[r2SCAN+D3(BJ)-ATM] tetragonal Sc2InAlN4 (scandium indium aluminum nitride) (space group P4/mmm): calculated smallest direct gap = 1.267 eV